## manganese rhodium cobalt germanide (MnRhCoGe) (space group F-43m, no. 216)
PET-OMat-S (machine-learned potential) results
remark: without LO-TO splitting
highest-frequency Γ mode without LO–TO splitting: 245 cm^-1